Computed values

rSCAN predicts that AlInN2 (P3m1) (remark: doubtful: it includes the strain energy of another functional's geometry) has an energy of formation of -0.74 eV/atom. SevenNet-0 (machine-learned potential) predicts that O2 Pd1 Zn1 (No. 53) has an energy of formation of -0.86 eV/atom.